Computed values

BiNbO4 (space group Cmc21), +0.75% biaxial strain in the (001) plane | GGA-PBEsol | computed band gap 2.25 eV; vs observed: unstrained BiNbO4 (phase not stated): band gap 2.6 eV
Hf2S10SnTi2 (space group C2/m, monoclinic), ε_biax = +0.8% in the (100) plane | r²SCAN+D3(BJ) | hole mass (harmonic mean over directions) 0.740 m_e | energy relative to the unstrained cell 0.732 meV/atom | mean in-plane stress, positive in tension 0.792 GPa
CMnN2 (space group P63/mmc, hexagonal) | HISS (remark: not the ground state) | shear modulus (Hill average) 31.10 GPa | Young's modulus (Hill average) 85.04 GPa | elastic constant C11 140.0 GPa | elastic constant C12 57.90 GPa | elastic constant C13 76.95 GPa | elastic constant C33 344.6 GPa
Pd5TeV (space group P4/mmm, tetragonal), +0.75% uniaxial deformation along [001] | HSE06 hybrid DFT | largest spin moment on one atom 1.940 μB